Computed values

According to DFT (PBEsol), SnHfO4 (Cmmm) (remark: without LO-TO splitting) has a top zone-centre optical mode of 762 cm⁻¹.